DFT results

With r2SCAN+U+rVV10, we obtain for K3Cr2Cl7 (I4/mmm) a states at the Fermi level per eV per atom of its element (Cr 3d) of 0.68 and a states at the Fermi level per eV per atom of its element (Cl 3p) of 0.053.
Calculations on CaMgAuGa (Amm2) with DFT (r2SCAN) yield a states at the Fermi level per eV per atom of its element (Ca 3d) of 0.36, a states at the Fermi level per eV per atom of its element (Au 5d) of 0.053, a states at the Fermi level per eV per atom of its element (Ga 4s) of 0.043 and a states at the Fermi level per eV per atom of its element (Ga 4p) of 0.45.
Calculations on La4RhInGe4 (C2/m) with DFT (r2SCAN) yield a states at the Fermi level per eV per atom of its element (Ge 4p) of 0.27.
Calculations on SrCu4As2 (R-3m) with DFT (r2SCAN) yield a states at the Fermi level per eV per atom of its element (Sr 4d) of 0.42, a states at the Fermi level per eV per atom of its element (Cu 3d) of 0.062, a states at the Fermi level per eV per atom of its element (As 4s) of 0.011 and a states at the Fermi level per eV per atom of its element (As 4p) of 0.19.
Calculations on PtIn10Se10 (Pbam) with r2SCAN+rVV10 yield a states at the Fermi level per eV per atom of its element (Pt 5d) of 0.001, a states at the Fermi level per eV per atom of its element (In 5s) of 0.008, a states at the Fermi level per eV per atom of its element (In 5p) of 0.009 and a states at the Fermi level per eV per atom of its element (Se 4p) of 0.033.
Calculations on HfFe4As2 (P42/mnm) with DFT (r2SCAN) yield a states at the Fermi level per eV per atom of its element (Hf 5d) of 0.42, a states at the Fermi level per eV per atom of its element (Fe 3d) of 0.78, a states at the Fermi level per eV per atom of its element (As 4s) of 0.017 and a states at the Fermi level per eV per atom of its element (As 4p) of 0.12.
With r2SCAN+rVV10, we obtain for Ba2GaBi3 (Pmm2) a states at the Fermi level per eV per atom of its element (Ba 5d) of 0.36, a states at the Fermi level per eV per atom of its element (Ga 4s) of 0.064, a states at the Fermi level per eV per atom of its element (Ga 4p) of 0.44, a states at the Fermi level per eV per atom of its element (Bi 6s) of 0.040 and a states at the Fermi level per eV per atom of its element (Bi 6p) of 0.48.
With DFT (r2SCAN), we obtain for ErMgPd (P-62m) a states at the Fermi level per eV per atom of its element (Er 5d) of 1.26 and a states at the Fermi level per eV per atom of its element (Pd 4d) of 0.14.
With DFT (r2SCAN), we obtain for CrNiRu (P21/m) a states at the Fermi level per eV per atom of its element (Cr 3d) of 0.75, a states at the Fermi level per eV per atom of its element (Ni 3d) of 0.78 and a states at the Fermi level per eV per atom of its element (Ru 4d) of 0.81.
Calculations on Ni2Pt3Au (P4/mmm) with DFT (r2SCAN) yield a states at the Fermi level per eV per atom of its element (Ni 3d) of 1.25, a states at the Fermi level per eV per atom of its element (Pt 5d) of 0.62 and a states at the Fermi level per eV per atom of its element (Au 5d) of 0.20.
With DFT (r2SCAN), we obtain for Sc8Ni2Ru (C2/m) a states at the Fermi level per eV per atom of its element (Sc 3d) of 1.05, a states at the Fermi level per eV per atom of its element (Ni 3d) of 0.44 and a states at the Fermi level per eV per atom of its element (Ru 4d) of 0.16.
With r2SCAN+rVV10, we obtain for La3SbN (P4/mbm) a states at the Fermi level per eV per atom of its element (La 5d) of 0.85, a states at the Fermi level per eV per atom of its element (La 4f) of 0.13, a states at the Fermi level per eV per atom of its element (Sb 5s) of 0.010, a states at the Fermi level per eV per atom of its element (Sb 5p) of 0.13 and a states at the Fermi level per eV per atom of its element (N 2p) of 0.068.
Calculations on Sn2TeSe2 (Immm) with r2SCAN+rVV10 yield a states at the Fermi level per eV per atom of its element (Sn 5s) of 0.22, a states at the Fermi level per eV per atom of its element (Sn 5p) of 0.10, a states at the Fermi level per eV per atom of its element (Te 5s) of 0.018, a states at the Fermi level per eV per atom of its element (Te 5p) of 0.37 and a states at the Fermi level per eV per atom of its element (Se 4p) of 0.32.
With DFT (r2SCAN), we obtain for NbRuB3 (Cmcm) a states at the Fermi level per eV per atom of its element (Nb 4d) of 0.60, a states at the Fermi level per eV per atom of its element (Ru 4d) of 0.96 and a states at the Fermi level per eV per atom of its element (B 2p) of 0.069.
With DFT (r2SCAN), we obtain for CePd2In4 (Pnma) a states at the Fermi level per eV per atom of its element (Ce 5d) of 0.50, a states at the Fermi level per eV per atom of its element (Ce 4f) of 0.45, a states at the Fermi level per eV per atom of its element (Pd 4d) of 0.15, a states at the Fermi level per eV per atom of its element (In 5s) of 0.053 and a states at the Fermi level per eV per atom of its element (In 5p) of 0.27.
With DFT (r2SCAN), we obtain for PtCu2Zn4 (I4/mmm) a states at the Fermi level per eV per atom of its element (Pt 5d) of 0.22, a states at the Fermi level per eV per atom of its element (Cu 3d) of 0.058 and a states at the Fermi level per eV per atom of its element (Zn 3d) of 0.004.